Calculated properties

Calculations on MgCu2O3 (Pmmn) with DFT (PBEsol) yield a density of states within about 0.4 eV of the Fermi level of 0.373 states/eV per atom. Calculations on a neutral Ti vacancy in TiFe2Al (P4/mmm) (32-atom cell) with DFT (r2SCAN) (remark: doubtful) yield a density of states within about 0.4 eV of the Fermi level of 0.618 states/eV per atom, a spin polarisation near the Fermi level of -10.10 %, a net spin moment of the cell of 19.96 μB and a largest spin moment on one atom of 2.515 μB. Calculations on As substituting for Si in Ge3Si (R-3) (1 in 16) with r2SCAN+rVV10 yield a density of states within about 0.4 eV of the Fermi level of 0.183 states/eV per atom. Calculations on MoW2Ta3 (Cmmm) with r2SCAN+SOC yield a density of states within about 0.4 eV of the Fermi level of 0.758 states/eV per atom.